Calculated properties

According to HISS, DyYV₂O₈ (I4̄m2, No. 119) (remark: doubtful: it includes the strain energy of another functional's geometry) has an energy of mixing ΔE_mix (reference states: YVO₄ and DyVO₄, both in space group I41/amd) of -0.557 meV atom⁻¹.